Relaxed structures from a DFT study of these cases:
- N on O's site with added H near the interface of amorphous Al2O3 on amorphous InGaZnO4
- N on O's site near the interface of amorphous Al2O3 on amorphous InGaZnO4

They can include metastable forms and reference structures, such as a clean host or a free molecule. Learned potentials proposed many of the starting structures, and made any amorphous part.

A periodic cell (Al52Ga20HIn20NO157Zn20, charge +1, net moment 1 μB), relaxed in r2SCAN:
271
Lattice="11 0 0 0 11 0 0 0 25.6374" pbc="T T T"
O 7.571 9.472 0.224
O 0.305 9.906 0.231
Ga 8.319 3.758 0.288
In 2.598 3.912 0.484
Zn 6.978 0.266 0.639
Zn 3.581 0.483 0.68
O 5.721 7.171 0.683
In 9.421 9.07 1.014
Ga 5.707 5.281 1.078
O 8.987 5.308 1.139
In 3.58 7.473 1.074
O 1.393 7.699 1.132
O 5.862 3.223 1.151
In 10.958 6.133 1.189
O 3.85 5.349 1.322
O 9.121 2.624 1.533
Zn 0.003 2.883 1.595
O 3.354 9.755 1.57
O 0.482 0.973 1.719
O 3.264 2.183 1.723
Zn 1.476 9.609 1.842
O 0.975 4.417 2.183
O 5.797 0.247 2.32
O 8.818 10.615 2.392
Ga 5.584 2.073 2.484
O 9.626 7.565 2.546
O 6.379 5.512 2.882
Ga 10.399 0.297 3.024
Zn 8.457 5.827 2.991
O 4.261 7.64 3.104
Zn 8.857 2.887 3.403
Ga 2.815 2.007 3.498
O 0.409 9.737 3.502
In 4.251 9.811 3.472
O 7.148 2.069 3.65
O 1.014 6.723 3.67
Ga 1.315 4.878 3.948
O 4.603 2.646 4.005
Zn 4.923 4.688 3.983
Ga 10.722 8.007 3.98
In 7.35 10.834 3.983
O 2.89 0.304 4.079
O 9.383 4.511 4.243
Zn 2.827 7.109 4.288
In 6.034 7.259 4.267
O 10.111 1.479 4.391
O 6.021 9.32 4.41
O 1.627 2.981 4.486
O 3.156 5.172 4.571
O 7.943 6.839 4.985
O 2.92 8.825 5.149
Zn 1.612 10.235 5.062
Ga 6.159 2.463 5.222
O 8.697 10.028 5.409
O 6.234 4.238 5.486
Zn 10.813 3.175 5.653
O 6.529 0.832 5.83
O 0.761 4.965 5.816
O 10.649 8.165 5.797
In 8.299 4.919 6.002
O 5.066 6.795 6.113
H 4.125 1.143 6.158
In 9.61 0.628 6.312
In 2.581 3.92 6.326
O 9.132 2.74 6.598
In 8.634 8.205 6.559
N 3.68 1.879 6.708
O 0.701 10.783 6.724
Zn 0.258 6.545 6.754
In 3.895 8.267 6.92
O 0.989 2.765 7.332
O 4.318 10.314 7.276
Zn 5.585 5.396 7.397
O 9.389 6.28 7.392
Zn 1.989 1.096 7.479
O 1.715 7.66 7.599
In 6.398 10.787 7.62
O 3.982 4.315 7.77
O 7.321 4.503 7.848
O 7.079 8.793 7.835
Ga 0.738 9.247 7.83
O 8.471 0.453 8.076
Ga 4.384 2.616 8.485
In 8.02 2.588 8.452
O 6.054 1.811 8.586
O 10.082 9.035 8.638
Zn 8.456 5.556 9.033
O 4.142 8.32 9.047
O 3.211 1.137 9.134
Ga 3.87 10.23 9.11
In 0.238 3.149 9.251
O 5.821 6.133 9.283
O 1.92 9.768 9.254
O 0.025 1.099 9.606
O 9.324 3.797 9.629
Zn 2.252 7.611 9.566
In 6.26 8.16 9.677
O 5.659 10.38 9.812
In 9.389 10.898 9.904
O 1.873 3.971 10.068
O 8.299 7.077 10.248
Ga 9.985 7.887 10.158
Zn 1.644 0.331 10.327
O 4.573 3.412 10.291
O 0.499 6.912 10.372
Zn 6.129 1.208 10.532
O 8.07 1.446 10.543
Ga 4.727 5.272 10.457
O 3.214 6.431 10.794
Ga 2.995 2.972 11.239
O 9.801 9.385 11.296
In 1.349 5.396 11.639
O 2.189 1.414 11.755
In 9.086 2.781 11.78
O 3.327 9.395 11.843
Zn 7.553 6.297 12.007
Ga 4.216 7.547 11.996
O 5.864 8.521 11.959
O 10.918 3.712 12.067
O 5.463 5.954 12.071
O 5.201 1.265 12.206
O 8.12 4.538 12.404
Zn 4.961 10.361 12.38
O 2.949 4.233 12.542
O 10.149 1.13 12.816
Ga 0.968 1.294 13.126
Ga 9.803 8.945 13.097
O 8.289 7.785 13.195
O 0.546 8.253 13.416
Ga 2.268 9.124 13.357
Zn 4.388 4.936 13.518
O 3.256 7.352 13.519
O 0.625 5.576 13.644
Ga 5.932 2.042 13.677
O 7.8 2.191 13.734
Al 10.976 3.98 13.839
Ga 6.682 8.473 13.769
O 5.895 3.838 14.027
O 6.233 10.232 14.046
O 1.51 10.761 13.955
Al 7.75 4.088 14.073
O 1.029 2.662 14.315
O 9.501 9.934 14.588
Al 0.65 6.959 14.655
In 9.302 1.055 14.81
O 9.475 3.861 14.806
O 7.47 5.612 15.033
O 3.123 9.25 15.104
O 5.748 7.649 15.223
Al 3.661 7.532 15.344
O 5.322 1.474 15.367
O 4.158 5.728 15.377
O 10.207 7.229 15.602
O 1.986 6.779 15.742
Al 1.969 10.45 15.701
Al 6.176 10.95 15.666
O 3.086 3.434 15.842
Al 5.854 5.729 15.869
Al 1.404 2.559 16.094
Al 2.482 5.075 16.131
Al 8.641 6.502 16.075
Al 9.849 8.976 16.057
O 7.824 0.297 16.216
O 2.256 1.037 16.298
O 10.547 1.892 16.387
Al 4.609 2.784 16.419
O 0.707 4.285 16.373
O 8.207 8.269 16.363
O 0.475 9.672 16.389
Al 9.866 3.59 16.662
O 5.769 4.122 16.787
O 5.533 9.779 16.799
Al 6.537 8.263 16.943
O 8.091 2.783 17.195
O 8.923 5.131 17.187
O 3.972 7.696 17.295
O 6.673 6.438 17.367
Al 7.309 4.279 17.633
O 2.729 10.184 17.674
Al 7.918 1.141 17.774
O 4.311 1.946 17.928
O 2.607 5.242 17.891
Al 4.198 9.339 17.86
O 1.538 2.556 18.105
Al 0.982 9.59 18.106
Al 2.644 1.074 18.153
Al 2.767 6.905 18.36
O 10.287 3.488 18.52
Al 1.141 4.335 18.509
O 6.502 0.543 18.65
O 1.394 7.959 18.576
O 10.196 9.091 18.576
Al 10.904 1.804 18.732
O 6.771 8.531 18.721
O 9.346 0.809 18.753
O 0.106 5.758 18.841
O 0.877 0.203 18.868
Al 7.218 6.807 19.147
Al 9.467 5.042 19.22
O 7.479 4.732 19.33
O 8.949 6.832 19.342
Al 10.704 7.434 19.276
Al 5.132 1.521 19.474
O 4.567 9.358 19.638
Al 9.495 10.302 19.67
Al 6.4 9.986 19.802
O 3.359 0.889 19.887
O 3.482 6.773 19.967
O 1.856 4.277 20.303
O 5.97 6.399 20.348
O 0.446 1.905 20.506
O 6.005 2.807 20.453
O 8.008 10.197 20.528
Al 0.987 0.19 20.753
Al 6.169 4.63 20.777
Al 4.866 7.773 20.756
O 5.586 0.361 20.886
O 9.796 4.707 20.946
O 2.086 9.756 20.86
Al 2.955 5.475 21.031
O 0.13 7.463 21.001
Al 3.774 10.477 20.955
O 10.455 10.362 21.106
Al 1.325 3.038 21.451
O 6.221 8.785 21.471
O 4.387 4.579 21.616
Al 6.615 1.664 21.816
Al 0.088 5.777 21.814
Al 1.688 8.164 21.774
O 3.639 8.259 22.022
Al 7.61 9.621 22.148
O 1.859 6.283 22.161
O 8.284 2.344 22.25
O 7.205 4.858 22.296
Al 8.889 4.197 22.384
O 2.708 2.458 22.477
O 1.024 0.436 22.573
O 0.483 3.999 22.64
O 3.89 10.941 22.764
Al 4.155 3.377 22.897
Al 10.626 10.223 22.889
O 7.003 0.103 23.022
O 9.073 9.075 23.01
O 5.628 2.415 23.118
O 9.806 5.93 23.095
Al 2.497 0.867 23.309
O 0.775 8.83 23.28
O 5.042 6.427 23.627
Al 4.156 7.894 23.642
Al 6.6 5.755 23.705
Al 5.366 10.814 23.746
Al 9.293 7.452 23.761
Al 8.728 1.72 23.866
O 10.02 0.532 24.205
O 9.348 3.537 24.206
O 7.596 7.158 24.204
Al 0.131 3.951 24.326
O 5.363 9.112 24.267
O 4.067 3.467 24.672
O 2.838 8.017 24.772
O 2.195 0.549 24.979
Al 5.731 2.646 24.995
Al 1.06 8.369 25.01
O 6.723 4.605 25.094
O 5.216 0.811 25.227
O 7.515 1.955 25.162
O 1.007 5.155 25.242
O 10.276 7.647 25.235
Al 6.561 8.205 25.21
O 0.657 2.586 25.329
Al 0.481 0.737 25.483

A periodic cell (Al52Ga20HIn20NO157Zn20, charge +1, net moment 1 μB), relaxed in r2SCAN:
271
Lattice="11 0 0 0 11 0 0 0 25.6374" pbc="T T T"
O 7.586 9.47 0.235
O 0.284 9.904 0.24
Ga 8.248 3.674 0.362
In 2.544 3.918 0.488
Zn 6.918 0.24 0.608
Zn 3.538 0.54 0.661
O 5.726 7.162 0.66
In 3.585 7.465 1.04
In 9.425 9.055 1.044
O 8.991 5.225 1.123
Ga 5.7 5.28 1.083
In 10.947 6.117 1.141
O 1.398 7.695 1.109
O 5.938 3.166 1.219
O 3.846 5.342 1.297
O 3.384 9.789 1.542
O 3.071 2.186 1.628
Zn 10.879 2.876 1.643
O 0.387 0.969 1.734
O 8.974 2.565 1.706
Zn 1.509 9.61 1.808
O 0.908 4.417 2.143
O 5.93 0.247 2.347
O 9.658 7.484 2.502
Ga 5.875 2.058 2.631
O 8.88 10.448 2.595
O 6.418 5.488 2.867
Zn 8.488 5.726 2.988
O 4.326 7.634 3.039
Ga 10.442 0.256 3.108
Ga 2.833 2.007 3.421
In 4.296 9.805 3.431
O 0.483 9.694 3.481
Zn 8.804 2.739 3.619
O 1.069 6.678 3.646
O 4.604 2.658 3.852
Ga 1.344 4.837 3.909
Ga 10.778 7.951 3.903
Zn 4.996 4.65 3.975
O 2.961 0.329 4.102
O 7.116 1.923 4.09
In 7.406 10.771 4.106
Zn 2.896 7.064 4.203
O 9.381 4.431 4.28
In 6.059 7.222 4.277
O 1.604 2.969 4.372
O 6.059 9.272 4.377
O 10.125 1.367 4.528
O 3.203 5.143 4.502
O 7.958 6.813 5.012
O 2.97 8.783 5.035
Zn 1.674 10.19 5.036
Ga 5.627 2.407 5.516
O 6.22 4.172 5.533
Zn 10.951 3.089 5.615
O 10.609 8.17 5.687
O 0.831 4.943 5.827
O 5.923 0.54 5.948
O 8.443 10.256 5.895
In 8.302 4.878 6.008
O 5.043 6.793 6.102
H 5.025 0.159 6.204
In 2.684 3.991 6.302
In 9.87 0.62 6.601
N 4.046 2.346 6.621
In 8.711 8.166 6.623
Zn 0.313 6.58 6.692
O 0.838 10.743 6.718
O 9.406 2.724 6.826
In 3.835 8.268 6.875
Zn 2.548 0.997 7.176
O 1.255 2.558 7.187
O 3.883 10.417 7.151
O 9.47 6.225 7.348
Zn 5.636 5.418 7.388
O 1.763 7.676 7.566
In 6.839 10.753 7.728
O 7.065 8.687 7.808
O 3.991 4.431 7.896
O 7.39 4.524 7.883
Ga 0.82 9.284 7.897
O 8.679 0.511 8.388
Ga 4.467 2.655 8.53
O 10.125 8.888 8.478
O 6.164 1.841 8.57
In 8.112 2.655 8.575
In 0.334 3.116 8.958
Zn 8.585 5.595 9.015
O 4.203 8.384 8.975
Ga 3.944 10.27 9.043
O 3.368 1.141 9.162
O 5.833 6.136 9.285
O 1.956 9.74 9.333
O 0.087 1.142 9.565
Zn 2.268 7.652 9.584
O 9.514 3.885 9.652
In 6.277 8.149 9.67
O 5.781 10.398 9.669
O 1.805 3.977 10.057
Ga 9.998 7.949 10.088
Zn 1.748 0.433 10.202
O 8.32 7.101 10.229
O 4.586 3.426 10.333
Ga 4.715 5.295 10.439
O 0.501 6.962 10.396
In 9.491 0.24 10.464
Zn 6.106 1.246 10.512
O 8.007 1.724 10.659
O 3.223 6.461 10.778
Ga 2.955 3.019 11.216
O 9.783 9.381 11.297
In 1.274 5.397 11.642
O 2.238 1.425 11.732
In 9.18 3.046 11.757
O 3.367 9.393 11.851
Zn 7.53 6.38 11.979
Ga 4.223 7.555 12
O 5.886 8.535 11.958
O 5.453 5.972 12.069
O 5.245 1.236 12.211
O 0.002 3.722 12.273
O 8.121 4.659 12.448
Zn 4.946 10.366 12.447
O 10.123 1.047 12.532
O 2.914 4.262 12.539
Ga 0.931 1.276 12.996
Ga 9.807 8.943 13.104
O 8.291 7.809 13.227
Ga 2.266 9.129 13.33
O 0.539 8.281 13.43
Zn 4.386 4.929 13.491
O 3.248 7.369 13.521
Ga 5.972 2.04 13.666
O 7.837 2.218 13.736
O 0.643 5.636 13.67
Ga 6.678 8.483 13.785
O 1.487 10.765 13.894
O 5.9 3.838 14.009
Al 0.075 4.033 14.087
Al 7.744 4.12 14.085
O 6.233 10.237 14.071
O 0.888 2.47 14.337
O 9.506 9.992 14.573
Al 0.646 7.008 14.682
In 9.315 1.102 14.785
O 9.431 3.855 14.843
O 7.45 5.632 15.055
O 3.109 9.271 15.095
O 5.724 7.655 15.23
Al 3.644 7.547 15.337
O 5.331 1.489 15.358
O 4.131 5.73 15.36
O 10.192 7.275 15.62
Al 1.935 10.471 15.639
Al 6.175 10.966 15.684
O 3.064 3.425 15.798
O 1.978 6.813 15.773
Al 5.825 5.75 15.864
O 0.668 4.284 16.044
Al 1.397 2.538 16.075
Al 2.451 5.074 16.081
Al 8.627 6.534 16.076
Al 9.821 9.024 16.063
O 7.827 0.333 16.216
O 2.249 1.026 16.296
O 8.175 8.303 16.345
Al 4.594 2.794 16.398
O 0.462 9.699 16.366
O 10.512 1.894 16.465
Al 9.803 3.598 16.668
O 5.739 4.142 16.78
O 5.518 9.789 16.805
Al 6.512 8.271 16.948
O 8.065 2.826 17.228
O 8.918 5.168 17.198
O 3.961 7.691 17.297
O 6.658 6.443 17.375
Al 7.274 4.334 17.634
O 2.721 10.191 17.693
Al 7.895 1.171 17.775
O 4.292 1.965 17.914
O 2.517 5.223 17.853
Al 4.178 9.338 17.857
O 1.529 2.604 18.048
Al 2.631 1.08 18.138
Al 0.98 9.609 18.08
Al 2.726 6.894 18.33
O 10.312 3.534 18.491
O 10.178 9.118 18.548
O 6.479 0.561 18.643
O 1.371 7.973 18.56
Al 10.877 1.811 18.652
Al 1.153 4.325 18.651
O 6.749 8.538 18.724
O 0.863 0.231 18.828
O 9.316 0.834 18.758
O 0.115 5.769 18.881
Al 9.453 5.071 19.212
Al 7.203 6.82 19.159
O 7.464 4.764 19.335
O 8.941 6.86 19.329
Al 10.694 7.461 19.273
Al 5.112 1.544 19.464
O 4.545 9.368 19.636
Al 9.467 10.318 19.655
Al 6.374 9.999 19.799
O 3.334 0.918 19.878
O 3.452 6.753 19.942
O 0.439 1.935 20.447
O 1.871 4.257 20.351
O 5.946 6.411 20.353
O 5.985 2.825 20.451
O 7.984 10.204 20.519
Al 0.964 0.215 20.716
Al 4.836 7.783 20.738
Al 6.151 4.644 20.793
O 2.066 9.778 20.848
O 5.558 0.378 20.877
O 9.769 4.724 20.936
Al 3.751 10.503 20.939
O 0.107 7.49 21.001
Al 2.949 5.488 21.062
O 10.439 10.377 21.081
Al 1.292 3.01 21.484
O 6.19 8.799 21.463
O 4.376 4.587 21.643
Al 6.594 1.676 21.814
Al 0.055 5.792 21.81
Al 1.665 8.184 21.77
O 3.609 8.243 22.008
Al 7.587 9.625 22.14
O 8.267 2.344 22.235
O 1.82 6.287 22.161
O 7.189 4.861 22.306
Al 8.876 4.2 22.388
O 0.991 0.487 22.53
O 2.69 2.471 22.505
O 0.413 3.97 22.641
O 3.859 10.939 22.757
Al 4.143 3.381 22.926
Al 10.605 10.246 22.869
O 6.98 0.109 23.01
O 9.053 9.075 22.99
O 5.613 2.411 23.129
O 9.786 5.936 23.09
Al 2.462 0.866 23.303
O 0.766 8.868 23.271
O 5.029 6.433 23.621
Al 4.154 7.905 23.627
Al 6.579 5.744 23.726
Al 5.342 10.822 23.731
Al 9.274 7.458 23.755
Al 8.711 1.727 23.853
O 9.993 0.524 24.186
O 9.289 3.537 24.214
O 7.586 7.147 24.209
Al 0.07 3.938 24.335
O 5.369 9.119 24.255
O 4.058 3.456 24.702
O 2.832 8.041 24.751
O 2.132 0.553 24.963
Al 5.713 2.642 25.026
Al 1.049 8.383 24.998
O 6.665 4.574 25.108
O 5.192 0.805 25.223
O 7.508 1.932 25.166
O 0.998 5.147 25.195
O 10.27 7.649 25.219
Al 6.565 8.211 25.208
O 0.533 2.581 25.365
Al 0.429 0.743 25.502

A periodic cell (Al52Ga20HIn20NO157Zn20, charge +1, net moment 1 μB), relaxed in r2SCAN:
271
Lattice="11 0 0 0 11 0 0 0 25.6374" pbc="T T T"
O 7.581 9.471 0.238
O 0.273 9.902 0.242
Ga 8.262 3.696 0.347
In 2.55 3.919 0.488
Zn 6.904 0.236 0.63
Zn 3.537 0.538 0.665
O 5.732 7.152 0.667
In 3.586 7.473 1.029
O 8.985 5.243 1.142
Ga 5.691 5.267 1.099
In 10.946 6.121 1.143
O 1.395 7.699 1.106
In 9.414 9.063 1.065
O 5.901 3.171 1.214
O 3.836 5.354 1.289
O 3.379 9.781 1.535
O 3.066 2.183 1.635
Zn 10.909 2.866 1.635
O 0.385 0.956 1.736
O 9.007 2.574 1.658
Zn 1.506 9.618 1.808
O 0.919 4.414 2.139
O 5.877 0.244 2.344
O 9.663 7.491 2.517
Ga 5.852 2.06 2.625
O 8.851 10.459 2.618
O 6.412 5.464 2.888
Zn 8.502 5.735 3.014
O 4.336 7.651 3.027
Ga 10.424 0.252 3.111
Ga 2.841 1.992 3.429
In 4.337 9.819 3.41
O 0.48 9.694 3.486
Zn 8.813 2.751 3.56
O 1.079 6.676 3.626
O 4.603 2.629 3.885
Ga 1.371 4.836 3.894
Ga 10.794 7.95 3.908
O 7.14 1.952 4.002
Zn 5.028 4.609 4.04
O 2.964 0.302 4.088
Zn 2.905 7.064 4.162
In 6.074 7.214 4.247
In 7.385 10.819 4.189
O 9.408 4.41 4.291
O 1.621 2.966 4.383
O 6.089 9.253 4.36
O 10.139 1.382 4.524
O 3.221 5.144 4.497
O 7.971 6.766 4.996
Zn 1.69 10.17 5.024
O 2.982 8.754 5.065
Ga 5.625 2.312 5.559
Zn 10.898 3.141 5.576
O 6.215 4.092 5.587
O 10.646 8.154 5.699
O 0.843 4.949 5.802
O 6.042 0.544 5.94
O 8.531 10.215 5.89
In 8.29 4.826 6.014
O 5.084 6.742 6.083
In 2.675 3.96 6.273
H 4.576 10.837 6.544
In 9.888 0.649 6.585
N 4 2.286 6.639
In 8.723 8.138 6.598
Zn 0.312 6.552 6.69
O 0.867 10.749 6.719
O 9.349 2.744 6.798
In 3.818 8.139 6.869
O 3.869 10.394 7.094
Zn 2.433 1.058 7.226
O 1.175 2.6 7.192
O 9.474 6.205 7.342
Zn 5.641 5.363 7.382
O 1.761 7.646 7.578
In 6.887 10.754 7.665
O 7.088 8.681 7.788
O 3.97 4.407 7.877
O 7.39 4.53 7.911
Ga 0.813 9.263 7.869
O 8.706 0.524 8.382
Ga 4.46 2.646 8.53
O 10.133 8.884 8.483
O 6.154 1.853 8.598
In 8.101 2.653 8.575
O 4.209 8.392 8.923
In 0.323 3.132 8.996
Zn 8.598 5.595 9.016
O 3.36 1.098 9.136
Ga 3.965 10.26 9.055
O 5.799 6.144 9.266
O 1.982 9.738 9.287
O 0.113 1.143 9.579
Zn 2.25 7.656 9.593
In 6.292 8.145 9.64
O 5.795 10.387 9.628
O 9.5 3.881 9.667
O 1.803 3.998 10.071
Ga 9.991 7.952 10.092
Zn 1.761 0.405 10.219
O 8.313 7.103 10.226
O 4.558 3.43 10.331
Ga 4.704 5.297 10.433
O 0.494 6.967 10.406
In 9.503 0.239 10.453
Zn 6.119 1.223 10.506
O 8.014 1.709 10.662
O 3.222 6.477 10.773
Ga 2.942 3.036 11.234
O 9.786 9.383 11.3
O 2.243 1.43 11.732
In 1.263 5.409 11.656
In 9.172 3.034 11.771
O 3.362 9.402 11.835
Zn 7.529 6.38 11.979
Ga 4.231 7.557 11.995
O 5.886 8.54 11.952
O 5.452 5.97 12.06
O 5.252 1.229 12.202
O 10.999 3.719 12.275
O 8.121 4.66 12.449
O 10.126 1.042 12.537
Zn 4.943 10.364 12.457
O 2.904 4.28 12.554
Ga 0.931 1.277 12.997
Ga 9.807 8.949 13.11
O 8.291 7.812 13.223
Ga 2.268 9.129 13.326
O 0.54 8.284 13.432
Zn 4.391 4.933 13.491
O 3.254 7.377 13.513
Ga 5.974 2.038 13.659
O 7.839 2.217 13.73
O 0.617 5.644 13.671
Ga 6.679 8.485 13.785
O 1.495 10.767 13.889
O 5.901 3.835 14.003
Al 0.071 4.033 14.091
Al 7.743 4.122 14.086
O 6.232 10.238 14.071
O 0.892 2.473 14.336
O 9.506 9.992 14.582
Al 0.639 7.013 14.687
In 9.316 1.101 14.787
O 9.427 3.85 14.844
O 7.449 5.635 15.053
O 3.114 9.274 15.09
O 5.723 7.657 15.228
Al 3.647 7.55 15.334
O 5.33 1.491 15.352
O 4.133 5.733 15.356
O 10.191 7.278 15.632
Al 1.94 10.473 15.637
Al 6.173 10.968 15.684
O 3.066 3.427 15.796
O 1.981 6.814 15.763
Al 5.825 5.753 15.865
O 0.669 4.286 16.039
Al 1.399 2.539 16.074
Al 2.452 5.076 16.079
Al 8.623 6.536 16.081
Al 9.821 9.028 16.08
O 7.825 0.335 16.215
O 2.252 1.029 16.293
O 8.17 8.306 16.344
Al 4.595 2.795 16.395
O 0.469 9.7 16.362
O 10.513 1.895 16.463
Al 9.8 3.596 16.67
O 5.74 4.143 16.776
O 5.516 9.79 16.803
Al 6.51 8.273 16.949
O 8.064 2.825 17.23
O 8.915 5.166 17.196
O 3.96 7.692 17.295
O 6.658 6.445 17.373
Al 7.273 4.332 17.635
O 2.723 10.193 17.688
Al 7.894 1.17 17.776
O 2.515 5.226 17.85
O 4.295 1.966 17.911
Al 4.179 9.339 17.858
O 1.529 2.606 18.045
Al 2.633 1.082 18.137
Al 0.984 9.611 18.076
Al 2.726 6.894 18.331
O 10.311 3.533 18.49
O 10.174 9.119 18.531
O 6.478 0.559 18.642
O 1.37 7.975 18.555
Al 10.878 1.81 18.653
Al 1.153 4.325 18.651
O 6.746 8.538 18.724
O 0.864 0.23 18.825
O 9.317 0.832 18.756
O 0.114 5.769 18.877
Al 9.452 5.072 19.212
Al 7.201 6.819 19.16
O 7.463 4.766 19.335
O 8.941 6.862 19.323
Al 10.694 7.461 19.267
Al 5.113 1.545 19.464
O 4.543 9.367 19.635
Al 9.466 10.315 19.651
Al 6.372 9.998 19.801
O 3.335 0.919 19.875
O 3.451 6.751 19.941
O 1.87 4.256 20.349
O 0.439 1.934 20.445
O 5.987 2.825 20.45
O 5.945 6.411 20.353
O 7.985 10.202 20.517
Al 0.964 0.214 20.716
Al 4.834 7.783 20.739
Al 6.149 4.644 20.797
O 2.066 9.778 20.846
O 5.557 0.378 20.875
O 9.766 4.727 20.936
Al 3.751 10.505 20.94
O 0.107 7.492 20.995
Al 2.946 5.488 21.063
O 10.44 10.372 21.075
Al 1.291 3.01 21.484
O 6.189 8.8 21.46
O 4.373 4.586 21.641
Al 6.593 1.676 21.817
Al 0.051 5.796 21.811
Al 1.663 8.185 21.771
O 3.607 8.241 22.007
Al 7.585 9.625 22.14
O 8.266 2.346 22.241
O 1.816 6.287 22.159
O 7.186 4.862 22.309
Al 8.875 4.203 22.39
O 0.989 0.485 22.528
O 2.687 2.469 22.504
O 0.409 3.971 22.639
O 3.859 10.938 22.756
Al 4.14 3.38 22.925
Al 10.6 10.245 22.867
O 6.976 0.108 23.008
O 9.051 9.076 22.989
O 5.611 2.413 23.128
O 9.781 5.941 23.088
Al 2.46 0.863 23.305
O 0.76 8.866 23.27
O 5.024 6.429 23.62
Al 4.151 7.902 23.627
Al 6.576 5.743 23.732
Al 5.34 10.818 23.734
Al 9.271 7.462 23.76
Al 8.703 1.724 23.861
O 9.99 0.525 24.183
O 9.292 3.539 24.217
O 7.582 7.149 24.208
Al 0.076 3.931 24.334
O 5.366 9.114 24.258
O 4.055 3.457 24.698
O 2.825 8.04 24.743
O 2.131 0.538 24.963
Al 5.711 2.64 25.027
Al 1.04 8.385 25
O 6.673 4.576 25.114
O 5.186 0.804 25.22
O 7.498 1.933 25.17
O 0.992 5.144 25.197
O 10.26 7.653 25.226
Al 6.564 8.208 25.215
O 0.548 2.571 25.355
Al 0.426 0.736 25.501
